DFT results

rMS-RPBEl predicts that N substituting for C (next to 3 Hf and 3 Ta) in Hf5TaC2 (space group P3m1) (25% N) has an average DOS within approximately ±0.4 eV of the Fermi level of 0.764 states/eV per atom.
r²SCAN+SOC gives AgCu (space group P4mm) an average DOS within approximately ±0.4 eV of the Fermi level of 0.274 states/eV per atom.
DFT (PBEsol) gives a magnesium substitutional on calcium in calcium copper oxide CaCu₂O₃ (space group Pmmn, orthorhombic) (1/8 substitution) an average DOS within approximately ±0.4 eV of the Fermi level of 0.285 states/eV per atom.
HSE12s predicts that Hf substituting for Ta (next to 8 W) in Ta4W3Ir (space group Pmmm) (6.25% Hf) has an average DOS within approximately ±0.4 eV of the Fermi level of 0.448 states/eV per atom.
hybrid DFT (HSE06) gives D019 InTi₃ an average DOS within approximately ±0.4 eV of the Fermi level of 0.676 states/eV per atom.
DFT (r2SCAN) predicts that a zirconium substitutional on niobium (site 2 of 2) in Nb₃Ta₂CN₄ (space group P6̄m2, hexagonal) (1/12 substitution) has an average DOS within approximately ±0.4 eV of the Fermi level of 0.359 states/eV per atom.
DFT (PBEsol) predicts that Nb₉SeS₈ (space group R3m, rhombohedral) (dopants on nearby sites) has an average DOS within approximately ±0.4 eV of the Fermi level of 0.589 states/eV per atom and a defect–defect interaction energy (negative if attractive) of -0.106 eV.
DFT (PBEsol) predicts that a gallium substitutional on nickel in CrB-type NiB (1/12 substitution) has an average DOS within approximately ±0.4 eV of the Fermi level of 0.385 states/eV per atom.
DFT (PBEsol) predicts that a tantalum substitutional on niobium in hafnium niobium antimonide Hf₂NbSb (space group P4/mmm, tetragonal) (dopant: Ta, 12.5%) has an average DOS within approximately ±0.4 eV of the Fermi level of 0.662 states/eV per atom.
DFT (PBEsol) gives intermetallic Ba₆Mg₂In (space group Fmmm, orthorhombic) an average DOS within approximately ±0.4 eV of the Fermi level of 1.082 states/eV per atom.
hybrid DFT (HSE06) predicts that an iron substitutional on iridium (site 2 of 2) in intermetallic VCrIr₆ (space group P6̄m2, hexagonal) (1/18 substitution) has an average DOS within approximately ±0.4 eV of the Fermi level of 0.438 states/eV per atom.
DFT (r2SCAN) predicts that Au substituting for Ag (next to 12 Ag) in ZrAg5 (space group C2/m) (1 in 30) has an average DOS within approximately ±0.4 eV of the Fermi level of 0.426 states/eV per atom.
optB86b-vdW gives a hafnium substitutional on tantalum in tantalum manganese germanide Ta₂Mn₃Ge (space group R3̄m, rhombohedral) (1/8 substitution) an average DOS within approximately ±0.4 eV of the Fermi level of 1.003 states/eV per atom, a degree of spin polarisation around E_F of 41.19 %, a total spin magnetic moment of the cell of 11.66 μ_B and a maximum atom-resolved spin moment of 1.166 μ_B.
rVV10 predicts that a neutral platinum-on-selenium antisite (site 1 of 4) in tin platinum selenide SnPt₃Se₈ (space group P3̄m1, trigonal) (36 atoms per supercell) has an average DOS within approximately ±0.4 eV of the Fermi level of 0.208 states/eV per atom.
hybrid DFT (HSE06) gives a neutral boron-site vacancy in Nb₅B₂As (space group Fmmm, orthorhombic) (32 atoms per supercell) an average DOS within approximately ±0.4 eV of the Fermi level of 0.295 states/eV per atom.
r²SCAN+SOC gives Ag substituting for Mg in BaCaMgAu2 (space group I-4m2) (1 in 5) an average DOS within approximately ±0.4 eV of the Fermi level of 0.554 states/eV per atom.
hybrid DFT (HSE06) predicts that a neutral Au-on-Cu antisite in CaAu10Cu2 (space group P-1) (26-atom cell) has an average DOS within approximately ±0.4 eV of the Fermi level of 0.224 states/eV per atom.
DFT (r2SCAN) gives intermetallic KMg₃ZnBi₃ (space group R3m, rhombohedral) an average DOS within approximately ±0.4 eV of the Fermi level of 0.096 states/eV per atom.
BEEF-vdW gives the gadolinium nickel oxide GdNi₇O₁₂ (space group Im3̄, cubic) an average DOS within approximately ±0.4 eV of the Fermi level of 0.608 states/eV per atom, a degree of spin polarisation around E_F of -17.12 % and a maximum atom-resolved spin moment of 6.750 μ_B.
hybrid DFT (HSE06) predicts that Ti substituting for Cr (8-fold site) in Cr4VTe8 (space group P-3m1) (1 in 8) has an average DOS within approximately ±0.4 eV of the Fermi level of 0.237 states/eV per atom, a degree of spin polarisation around E_F of 47.86 %, a total spin magnetic moment of the cell of 24.7 μ_B and a maximum atom-resolved spin moment of 3.638 μ_B.
hybrid DFT (HSE06) gives MgY2Zn4 (space group C2/m) an average DOS within approximately ±0.4 eV of the Fermi level of 0.454 states/eV per atom, a Hill-averaged shear modulus G_H of 38.30 GPa, a Hill-averaged Young's modulus of 95.53 GPa, a Hill-averaged Poisson ratio of 0.247, a longitudinal wave velocity of the polycrystalline aggregate of 4.603 km/s and a transverse acoustic velocity v_T in polycrystalline form of 2.668 km/s.
r²SCAN+rVV10 gives intermetallic CoCu₅Sn₆ (space group R3̄, rhombohedral) an average DOS within approximately ±0.4 eV of the Fermi level of 0.430 states/eV per atom.
rev-vdW-DF2 predicts that Sc substituting for Y (site 2 of 2) in Y3GeTe2 (space group C2/m) (1 in 18) has an average DOS within approximately ±0.4 eV of the Fermi level of 0.341 states/eV per atom.
r²SCAN+D3(BJ)-ATM predicts that a germanium substitutional on aluminum (next to 6 Pt and 6 W) in intermetallic WPtAl (space group I4̄m2, tetragonal) (1/8 substitution) has an average DOS within approximately ±0.4 eV of the Fermi level of 0.437 states/eV per atom.